First-principles data

rev-vdW-DF2 run on Co(0001) (clean surface), ordered monolayer of the sulfonic acid C8H18O3S (R-SO3H → RSO3* + ½ H2, R = octyl), grafting density 3.17 molecules/nm², 1 per simulation cell (remark: not checked against measurements; uncertain by about 0.2 μB) finished: FM slab spin moment difference, coated minus uncoated = 0.0 μB per molecule